Calculated properties

tungsten mononitride (WN) (P6_3mc, No. 186), Sb_W defect, 1 in 18; SevenNet-0 (machine-learned potential); substitutional energy: 1.17 eV
Cd3ZnSeTe3 (R3m, No. 160), neutral Cd_Zn defect, 32-atom cell; r²SCAN; mean radial displacement of the defect's first coordination shell (positive outward): 0.128 Å; maximum change in position of a host atom: 0.168 Å
Fe2Co3Ag3 (P4mm, No. 99); EAM (force field); Voigt–Reuss–Hill shear modulus: 49.08 GPa; VRH-averaged elastic modulus E: 131.7 GPa; elastic stiffness constant C11: 195.5 GPa; elastic stiffness constant C12: 93.53 GPa; elastic stiffness constant C13: 126.9 GPa; elastic stiffness constant C33: 159.8 GPa
(11-20) ordered Mg0.75Zn0.25Se surface (R-3m, No. 166), 9.6 Å film; GGA-PBEsol; average nearest-neighbor distance ⟨d_NN⟩: 2.534 Å; film thickness measured between the outermost atomic centers: 8.404 Å; smallest interatomic separation: 2.392 Å